Calculated properties

PtSe2F (P-1), calculated at 600 K by r2SCAN+rVV10 => median free path (heat carriers) 13 nm, median speed (heat carriers) 2.1 km/s, median lifetime (heat carriers) 5.8 ps